Simulation summary

crystal; symmetry; theory; theoretical minimum vertical band gap [eV]; measured
ordered Cd0.5Hg0.5S; I-42d, #122; DFT-HSE06; 1.212; -
Ga2S3; Pbcn; evGW0@r²SCAN; 1.929; Ga2S3 (Cc): band gap 2.8 eV